Calculated properties

compound; system; theory; work function [eV]
Pr₂Pt₂In; (100) thin film, about 8 Å thick; GGA-PBEsol; 2.8